Computed values

the W-Co compound WCo7 (No. 187) was studied in r2SCAN, where its DOS at the Fermi level (SOC included) equals 0.96 per eV per atom and its cohesive energy with SOC equals 4.84 eV atom⁻¹.